[r2SCAN+SOC] orthorhombic PdAu (100) (Pmma, no. 51), 9.3 Å thin film: calculated band gap = 0.00 eV
[r²SCAN] ZrReSe4, free-standing 2D crystal: lattice constant a = 6.985 Å, lattice constant b = 12.27 Å, height between the outermost atoms = 3.590 Å
[r²SCAN] tetragonal Ti4NiZn (110) (P4/mmm, no. 123), 6.3 Å thin film: mean distance to the nearest neighbour = 2.621 Å, distance between the film's outermost nuclei = 4.238 Å, shortest distance between two atoms = 2.425 Å
[r2SCAN+rVV10] monoclinic IrNi7GeSi7 (Pm, no. 6) (remark: doubtful: it includes the strain energy of another functional's geometry): formation energy = -0.49 eV per atom
[BEEF-vdW] Ag2Zn2AlGaSe6 (P1) (remark: doubtful: the gap is so narrow that the bands may be inverted): electron effective mass = 0.08 electron masses
[r2SCAN+rVV10] Cs2AuMnBr6 (I4/mmm): magnetic moment = 0.40 μB per atom
[r²SCAN] tetragonal ScHfTaO6 (P4_2nm, no. 102), neutral hafnium monovacancy (V_Hf), simulation box of 36 atoms: net spin moment of the cell = 4 μB, largest spin moment on one atom = 1.056 μB
[HSE] Rb2MnSe2 (Ibam) (remark: not the ground state): calculated widest gap near the Fermi level = 2.508 eV, calculated gap between filled and empty levels = 2.508 eV, largest spin moment on one atom = 4.543 μB